Task: estimate the LDA result for Fe₁₁Si₅ (Pm-3m, #221).
Answer: near-Fermi-level density of states (DOS, window half-width ≈ 0.4 eV) 0.867 states/eV per atom, spin polarisation of the electronic states near the Fermi level 28.59 % and highest spin moment of any atom 2.405 Bohr magnetons

Task: estimate the PBEsol result for V(Al)⁰ (site 1 of 5) in Al₅GaN₄P₂ (P3m1, #156) (36-site supercell, all Δμ = 0 relative to the elemental phases).
Answer: E_f 4.24 eV